Simulation summary

According to r2SCAN, an Al dopant on a Cd site (site 1 of 2) in Cd2HgTe5Zn2 (space group Cm) (1 out of 6) has a unit-cell parameter a of 7.882 Å, a b-axis length of 4.543 Å, a c-axis length of 18.41 Å, a mean dopant-site bond length (CN = 4) of 2.662 Å and a change in average atomic volume of 0.201 %.

According to r2SCAN, CoHf8RhRu2 (space group I4/mmm) has a density of 13.57 g/cm³, a mean nearest-neighbor separation of 2.793 Å, a unit-cell parameter a of 4.569 Å, a c-axis length of 21.00 Å, an average distance d_avg from Rh to the 8 nearest atoms of 2.794 Å and an average distance d_avg from Co to the 8 nearest atoms of 2.794 Å.

According to r2SCAN, CuIn4Pd5 (space group P4/mmm) has a volume of 16.6 Å3/atom.

According to OFR2, a Bi dopant on a Ca site in CaCu2O3 (space group Pmmn) (1 out of 8) has a N(E) within ~0.4 eV of EF of 0.286 states/eV per atom.

According to HSE06, the (001) surface of α-AgVO3 (space group C2/c) (7.9 Å film) has a calculated Eg of 3.20 eV.

At the LDA level, a Cu dopant on a Cr site in B4CrTa (space group P6/mmm) (1 out of 4) (remark: doubtful: it includes the strain energy of another functional's geometry) shows a substitution energy of 1.95 eV.

According to HSE06, the (110) surface of Heusler Ag2InY (9.7 Å thin film) (remark: doubtful: it includes the strain energy of another functional's geometry) has an E_surf of 1.11 J m-2.

According to LDA, an Au dopant on a Ta site in C15 Cr2Ta (1 out of 8) has a N(E) within ~0.4 eV of EF of 0.982 states/eV per atom.

At the r2SCAN level, NTi3Zn2 (space group P4132) shows a unit-cell parameter a of 6.811 Å, a density of 6.061 g/cm³, a mean nearest-neighbor separation of 2.251 Å and a shortest interatomic distance d_min of 2.120 Å.

According to LDA, HfGeO4 (space group P4/nbm) (remark: doubtful) has an effective mass of electrons of 0.99 m_e.

According to HSE06, SrBiAsS6 (space group P312) has a volume of 25.6 Å3/atom.

According to PBEsol, Cu2MgSc (space group P63/mmc) (remark: without LO-TO splitting) has an ω_max(Γ) of 303 cm-1.

According to HSE06, a Cl dopant on an O site in BaO6Ru2 (space group P-31m) (Cl doping level: 16.7%) (remark: doubtful: the average over energy may be far from the value at the Fermi level itself, and can even change the other way) has a N(E) within ~0.4 eV of EF of 0.285 states/eV per atom.

At the PBEsol level, the (11-20) surface of GeMoO2 (space group R-3m) (5.6 Å thin film) shows an E_surf of 1.07 J m-2.

According to OFR2, LiTi3Co8Si4 (space group Pm-3m) (remark: doubtful: it includes the strain energy of another functional's geometry) has a ΔEf of -0.63 eV atom⁻¹.

At the HSE06 level, a neutral Si-on-Cu antisite in Cu2HgSe4Si (space group I-42m) (32-atom host supercell) shows a calculated largest gap near EF of 0.744 eV and a calculated ε(lowest unoccupied) − ε(highest occupied) of 0.000 eV.

At the PBEsol level, the (110) surface of CsO (space group Cmce) (13.3 Å thin film) shows an IP of 2.01 eV.

At the PBEsol level, P substituting for S (site 2 of 5) in MgCd4S5 (space group Cm) (1 in 15) shows a highest spin magnetic moment among all atomic sites of 0.196 μ_B.

According to HSE12, the (10-10) surface of Al3PtSi2Y3 (space group P-62m) (5.9 Å thin film) (remark: doubtful: it includes the strain energy of another functional's geometry) has an E_surf of 1.31 J m-2.

At the rev-vdW-DF2 level, the neutral Cl vacancy (site 2 of 2) in β-Cl3Tc (32-atom host supercell, Cl-rich regime) (remark: doubtful: it includes the strain energy of another functional's geometry) shows a formation enthalpy of 2.94 eV.

At the r2SCAN level, a neutral Nb vacancy (14-fold site) in Nb6CP2 (space group C2/m) (27-atom cell) shows a N(E) within ~0.4 eV of EF of 0.463 states/eV per atom.

At the PBEsol level, Ag2AlCu2Ga2InSe4Te4 (space group C2) shows a maximum zone-centre phonon frequency ω_max of the modelled cell of 322.1 cm-1 and an E_mix (ref. AgCuAlGaSe2Te2 and AgCuInGaSe2Te2, both C2) of 3.167 meV per atom.

At the r2SCAN+rVV10 level, CrMoO6V2 (space group R3) (remark: not the ground state; doubtful) shows a highest spin magnetic moment among all atomic sites of 2.440 μ_B.

According to r2SCAN+rVV10+SOC, a neutral La-on-Rh antisite in La2Rh3Zn (space group R-3m) (24-atom cell, from the pure elements) (remark: doubtful: it includes the strain energy of another functional's geometry) has a formation enthalpy of 2.86 eV.